Simulation summary

According to PBEsol ΔSCF on r2SCAN+rVV10 geometries, a surface Zr atom (bonded to 6 O, and to O of the adsorbate; 1.6 Å below the adsorbate-free surface's top heavy atom) beside reacted tBuCOOH (split into C5H9O2 (on Zr) and H (on O)) on hydroxylated monoclinic ZrO2(-111) surface (4.5 bridging OH/nm²) (adsorbate coverage of 0.75 per nm²) (remark: its lab check passed, but had no case like this; other products may be lower; less sure for a transition metal in a compound) has a zirconium 3d5/2 core-electron binding energy shift (ΔCEBE) from the same level in the substrate of -0.02 eV.